DFT results

crystal	space group	case	functional	remark	result
orthorhombic Ta5Ru (010)	Cmmm, No. 65	film 6.8 angstroms in thickness	r2SCAN	-	surface energy 2.9 J/m2
rhombohedral VTe2	R3m, No. 160	-	r2SCAN+rVV10	doubtful: it includes the strain energy of another functional's geometry	formation enthalpy -0.4 eV per atom
orthorhombic ordered Si0.5Sn0.5	Fmmm, No. 69	neutral tin vacancy, cell size N_atoms = 32	r2SCAN	-	mean outward relaxation of the nearest neighbours around the defect -0.223 Å; largest atomic shift in the host crystal 0.533 Å
Ti2AlC MAX phase	P6_3/mmc, No. 194	substitutional germanium on the carbon site, 1 out of 8	PBEsol	-	substitution energy 3.9 eV
trigonal ordered MoS1.5Te0.5	P-3m1, No. 164	-	TASK	-	calculated maximum gap around the Fermi energy 0.420 eV; calculated gap between the highest occupied and lowest unoccupied levels 0.420 eV
rhombohedral SrIn2P2	R-3m, No. 166	substitutional tin on the indium site, 1 out of 14	LDA	-	calculated gap between the highest occupied and lowest unoccupied levels 0.000 eV
orthorhombic TiSnS4	Imma, No. 74	-	HSE06	-	calculated Eg 0.7 eV
tetragonal WMo2Al	P4_2/mmc, No. 131	neutral oxygen interstitial, supercell size: 32 atoms, reference: pure elements	r2SCAN	-	defect formation enthalpy ΔHf 0.2 eV